DFT results

## VPbTlS4 (I222)
PBE results
density: 4.39 g/cm³
energy above competing phases: 25 meV/atom
cohesive energy: 3.85 eV/atom